Simulation summary

## GeAs2Te4 (R3m), R3m order with 20% unlike pairs
r2SCAN+rVV10 results
volume: 28.0 Å³/atom

## InNbS3 (P2_1/m)
r2SCAN+D3(BJ) results
volume: 19.6 Å³/atom

## CoRu2Cu (P4/mmm)
DFT (LDA) results
volume: 11.9 Å³/atom

## SrCu2O2 (I4_1/amd), +1.5% biaxial strain parallel to (110)
DFT-PBEsol results
volume: 14.4 Å³/atom